Computed values

We ran r2SCAN on orthorhombic Zn$_3$Ag$_2$SiAs$_4$ (Pmma) and found that its volume is 20.4 Å³ per atom.
We ran r2SCAN on Fe3Ge2Te6 (P-31c) and found that its volume is 27.0 Å³ per atom.
We ran r2SCAN+U on triclinic AlGaGeO$_5$ (P$\bar{1}$) (spin-paired calculation) and found that its volume is 10.1 Å³ per atom.
When hexagonal MnTi$_4$C$_3$ (P6$_3$/mmc) is calculated with r2SCAN, the volume is 12.0 Å³ per atom.